Computed values

goethite (FeHO2) [Pnma], spin-restricted
functional: r2SCAN+rVV10
mean density of states in a window of roughly ±0.4 eV centred on EF: 0.634 states/eV per atom

Hf3Ti4N7 [R-3m], at 16 GPa
functional: AM05
mean density of states in a window of roughly ±0.4 eV centred on EF: 0.347 states/eV per atom